Simulation summary

Compound; System; Theory; Remark; Result
the reaction HF* → F* + H* on Al-terminated Ni2Al3(10-11); -; rev-vdW-DF2; this method missed its lab check; "barrier height from the adsorbed reactant to the transition state 0.06 eV; saddle-point energy with respect to the gaseous reactant -0.32 eV"
the reaction PH3* → PH2* + H* on Rh(100); -; rev-vdW-DF2; "this method missed its lab check; the saddle is mainly another motion than the bond's breaking"; "barrier height from the adsorbed reactant to the transition state 0.03 eV; saddle-point energy with respect to the gaseous reactant -1.73 eV"
the reaction SiCl4* → SiCl3* + Cl* on Ni/Si-terminated NiSi(111) precovered with 6.9 Cl per nm²; 1.16 nm² cell; optB88-vdW//rev-vdW-DF2; "the same calculation in rev-vdW-DF2 missed its lab check on clean surfaces' barriers; the saddle has no imaginary mode on a rigid slab; the saddle is mainly another motion than the bond's breaking"; "barrier height from the adsorbed reactant to the transition state 2.07 eV; saddle-point energy with respect to the gaseous reactant 1.55 eV; ΔΔE_TS (covered − clean, each vs. gas phase) 1.52 eV"
surface reaction CHCHCCH(O)CH2CH2CC_ads → CCHCCH(O)CH2CH2CC_ads + H_ads on single-crystal Ir(100); -; optB88-vdW//rev-vdW-DF2; the same calculation in rev-vdW-DF2 missed its lab check; barrier height from the adsorbed reactant to the transition state 1.10 eV
the reaction Si3H8* → SiH3SiH2SiH2* + H* on Si-terminated CoSi2(111) precovered with 3.6 CO per nm²; 1.12 nm² cell; r2SCAN+rVV10//rev-vdW-DF2; the same calculation in rev-vdW-DF2 missed its lab check on clean surfaces' barriers; "barrier height from the adsorbed reactant to the transition state 0.50 eV; activation barrier for the back reaction starting from separately adsorbed products 1.41 eV; saddle-point energy with respect to the gaseous reactant 0.03 eV"
Ru(CO)4(ads) → Ru(CO)3(ads) + CO(ads) on the Al-terminated (100) surface of RuAl at a CO precoverage of 7.4 nm⁻²; cell cross-section 1.07 nm^2; rev-vdW-DF2; "this method missed its lab check on clean surfaces' barriers; an adsorbed state may be short-lived"; barrier height from the adsorbed reactant to the transition state 0.12 eV
the reaction Mo(acac)3* → Mo(CH3C(O)CC(CH3)O)(acac)2* + H* on Mo(110) precovered with 11.4 Si per nm²; 1.75 nm² cell, acac: acetylacetonate; RPBE//rev-vdW-DF2; the reactant is unbound in this method, so this means little; barrier height from the adsorbed reactant to the transition state 0.75 eV
cleavage of N2O* into NO* and N* on the (0001) face of ruthenium predosed with 1.9 chd per square nanometre; 1.59 nm² cell, chd: 1,3-cyclohexadiene; rev-vdW-DF2; this method missed its lab check on clean surfaces' barriers; "barrier height from the adsorbed reactant to the transition state 0.21 eV; activation barrier for the back reaction starting from separately adsorbed products 2.12 eV; saddle-point energy with respect to the gaseous reactant -1.39 eV"
*PF3 → *PF2 + *F on NiAl(100) (Al-terminated); -; RPBE//rev-vdW-DF2; further bonds break past the saddle; "barrier height from the adsorbed reactant to the transition state 0.04 eV; saddle-point energy with respect to the gaseous reactant -1.58 eV"
surface reaction BF3_ads → BF2_ads + F_ads on single-crystal Pt(111); -; RPBE//rev-vdW-DF2; the reactant is unbound in this method, so this means little; barrier height from the adsorbed reactant to the transition state 1.69 eV
the reaction CH3CCH* → CH2CCH* + H* on Hf/N-terminated HfN(100); -; r2SCAN+rVV10//rev-vdW-DF2; the same calculation in rev-vdW-DF2 missed its lab check; "barrier height from the adsorbed reactant to the transition state 1.06 eV; saddle-point energy with respect to the gaseous reactant -1.04 eV"
the reaction Ti(N(CH3)2)2Cl2* → Ti(N(CH3)2)2Cl* + Cl* on Al-terminated Al3Ti(110) precovered with 2.9 N(CH3)2 per nm²; 1.4 nm² cell; rev-vdW-DF2; "this method missed its lab check on clean surfaces' barriers; the layer rearranges into a higher form than its reference, and a lower one may exist; the barrier may be too high, as the path starts above the reactants' lowest state; the program warned about an electronic state"; barrier height from the adsorbed reactant to the transition state 0.59 eV
the reaction Zn(iPr-amd)(C2H5)* → Zn(iPr-amd)* + C2H5* on Co(0001); iPr-amd: N,N'-diisopropylacetamidinate; optB88-vdW//rev-vdW-DF2; the same calculation in rev-vdW-DF2 missed its lab check; "barrier height from the adsorbed reactant to the transition state 0.50 eV; saddle-point energy with respect to the gaseous reactant -1.88 eV"
HCN* → CN* + H* step on Al-terminated D0₂₃-ZrAl3(110); -; rev-vdW-DF2; this method missed its lab check; "barrier height from the adsorbed reactant to the transition state 1.09 eV; saddle-point energy with respect to the gaseous reactant -0.78 eV"
reaction Hf(CH3O)(MeCp)2(CH3)* → Hf(CH3O)(MeCp)2(CH2)* + H* on Si-terminated HfSi(210) (axes b < c < a); -; r2SCAN+rVV10//rev-vdW-DF2; the same calculation in rev-vdW-DF2 missed its lab check; "barrier height from the adsorbed reactant to the transition state 1.42 eV; saddle-point energy with respect to the gaseous reactant -0.66 eV"
reaction TaCpN* → Ta(Cp)* + N* on N-terminated ε-TaN(10-11); -; RPBE//rev-vdW-DF2; the saddle has no imaginary mode on a rigid slab; barrier height from the adsorbed reactant to the transition state 0.93 eV